{"compound": "cubic Sc2O3", "space_group": "Ia-3", "system": "Ga on Sc's site, on the 8a site with 6 O neighbours at a mean 2.12 Å", "method": "DD-RSH-CAM", "remark": "this charge state isn't settled", "nearest-neighbor Ga-O distance (charge state +2) [Å]": 1.86, "Δr(Ga) from the lattice site, q = +2 [Å]": 0.31, "nearest-neighbor Ga-O distance (charge state +1) [Å]": 1.95, "Δr(Ga) from the lattice site, q = +1 [Å]": 0.12, "nearest-neighbor Ga-O distance (charge state 0) [Å]": 2.03, "Δr(Ga) from the lattice site, q = 0 [Å]": 0.00}
{"compound": "c-In2O3", "system": "Ga at the In position, Wyckoff 8a site, 6-fold coordinated by O, mean neighbour distance 2.18 Å", "method": "r2SCAN meta-GGA", "remark": "this charge state isn't settled", "nearest-neighbor Ga-O distance (charge state +2) [Å]": 1.90, "Δr(Ga) from the lattice site, q = +2 [Å]": 0.28, "nearest-neighbor Ga-O distance (charge state +1) [Å]": 2.00, "Δr(Ga) from the lattice site, q = +1 [Å]": 0.09}